Calculated properties

A 2D sheet of ordered In0.5Ga0.5S was studied in DFT-PBEsol (remark: doubtful: the cell and its end members may not have kept one structure), where its energy of mixing from InS and GaS as such sheets equals 9.675 meV/atom. A 2D sheet of In2GaS3 was studied in SCAN (remark: doubtful: it includes the strain energy of another functional's geometry), where its energy of mixing from InS and GaS as such sheets equals 6.738 meV/atom.